Simulation summary

tetragonal AuMn2S4Sn [#121]
functional: r²SCAN
density of states within about 0.2 eV of the Fermi level: 0.570 states/eV per atom
largest spin moment on one atom: 4.050 μB

antifluorite magnesium germanide, +2% (111) biaxial strain
functional: SevenNet-l3i5+D3(BJ) (machine-learned potential)
energy relative to the unstrained cell: 4.847 meV/atom
mean in-plane stress, positive in tension: 1.786 GPa

orthorhombic BNiTa [#63], pressure: 2 GPa
functional: r²SCAN
volume: 10.9 Å³ per atom

orthorhombic NiPt [#59], +2% uniaxial deformation along [001]
functional: GGA-PBEsol
volume: 13.0 Å³ per atom

orthorhombic Fe4Ge3Si3 [#21], +1.5% uniaxial deformation along [001]
functional: HSE
calculated smallest direct gap: 0.785 eV

tetragonal CaIn2Pb [#123]
functional: PET-MAD-S 1.6 (machine-learned potential)
elastic constant C44: 19.34 GPa
Poisson's ratio (Hill average): 0.310
longitudinal speed of sound in a polycrystal: 2.933 km/s
transverse speed of sound in a polycrystal: 1.539 km/s
elastic Debye temperature: 170.6 K

rhombohedral Ir6Nb4Ta3 [#166]
functional: PET-OMat-S (machine-learned potential)
shear modulus (Hill average): 117.6 GPa
Young's modulus (Hill average): 304.7 GPa
elastic constant C11: 430.8 GPa
elastic constant C12: 151.2 GPa
elastic constant C13: 155.1 GPa
elastic constant C33: 449.6 GPa

monoclinic Cu2H3O10RbS2 [#12]
functional: PBEsol+SOC
remark: not the ground state
net magnetic moment: 0.11 μB per atom

rhombohedral AuF6Rb [#148]
functional: SevenNet-0 (machine-learned potential)
volume: 17.8 Å³ per atom

tetragonal MgPbS2 [#122]
functional: PET-MAD-S 1.6 (machine-learned potential)
elastic constant C11: 63.53 GPa
elastic constant C12: 44.57 GPa
elastic constant C13: 42.10 GPa
elastic constant C33: 37.27 GPa
elastic constant C44: -0.05 GPa

orthorhombic FeNiPt2 [#47]
functional: GGA-PBEsol
lattice constant a: 2.676 Å
lattice constant b: 3.639 Å
lattice constant c: 5.385 Å
density: 15.98 g/cm³
mean distance to the nearest neighbour: 2.627 Å
experiment: FeNiPt2 (ferronickelplatinum, P4/mmm): density = 15.39 g/cm³ (calculated from X-ray cell)

monoclinic CuK2Li2PdS4 [#8]
functional: MACE-MPA-0 (machine-learned potential)
volume: 22.3 Å³ per atom

orthorhombic AuCuMn4Pt2 [#21]
functional: HSE
formation energy: -0.54 eV per atom

orthorhombic Au5Co [#65], ↑↓↑↓ spin stacking of (001) planes
functional: GGA-PBEsol
net magnetic moment: 0.00 μB per atom

trigonal Cl6CrRbV [#163], +1.5% biaxial strain in (0001), no Poisson relaxation
functional: r²SCANh
calculated band gap: 1.59 eV

Mg2Y3In [P-3m1]
functional: HSE12s
density of states within about 0.2 eV of the Fermi level: 0.682 states/eV per atom

orthorhombic Al2BiLaO6 [#44]
functional: r²SCAN
hole mass (harmonic mean over directions): 1.401 m_e

BaLaNaS3 [Cmcm]
functional: r²SCAN
mean electron effective mass: 0.63 electron masses

cubic MoNb4Ti [#216], lattice fixed to that of TiV4Mo
functional: GGA-PBEsol
Poisson's ratio (Hill average): 0.410
longitudinal speed of sound in a polycrystal: 6.951 km/s
transverse speed of sound in a polycrystal: 2.720 km/s
elastic Debye temperature: 380.6 K

Sr3SiO [Pnma], -1.2% biaxial strain in the (001) plane
functional: GGA-PBEsol
remark: doubtful: the gap is so narrow that the bands may be inverted
hole mass (harmonic mean over directions): 0.113 m_e

hexagonal VGe2 (vanadium digermanide) [#180], +2% biaxial strain in (0001), no Poisson relaxation
functional: r²SCAN
energy relative to the unstrained cell: 10.99 meV/atom
mean in-plane stress, positive in tension: 6.138 GPa

Sn2Pt3S5Se5 [P3m1], at 8 GPa
functional: r²SCAN+D3(BJ)
change in volume: -14.08 %

tetragonal MnPd8 [#139], -1% (110) biaxial strain
functional: PET-OMat-S (machine-learned potential)
energy relative to the unstrained cell: 1.211 meV/atom
mean in-plane stress, positive in tension: -1.347 GPa

orthorhombic BiSc4Se3 [#69]
functional: HSE
density of states within about 0.4 eV of the Fermi level: 0.448 states/eV per atom